Task: estimate the r²SCAN result for Hg₃BeMg₂Se₃Te₃ [Cm].
Answer: lowest optical phonon at the zone centre (negative if imaginary) 26.49 cm⁻¹